r²SCAN run on (10-10) Au2GaMg surface (space group P6_3/mmc), terminated by half a layer of Ga, with MgAu2 beneath finished: displacement of surface gallium atoms away from the middle of the slab = 0.06 Å